First-principles data

compound, space group, case, theory, remark, principal ²⁷Al hyperfine value (smallest in size) [MHz], principal ²⁷Al hyperfine value (middle in size) [MHz], principal ²⁷Al hyperfine value (largest in size) [MHz]
wurtzite AlN, P63mc, "Si on Al's site next to Ti on Al's site, charge -1, spin 3/2, about C1 symmetry, nucleus: Al with 4 N at 1.89 to 1.96 Å, 2.87 Å from the atom with the most spin", HSE06, the isotropic part lacks core polarization, 10.6, 10.9, 23.0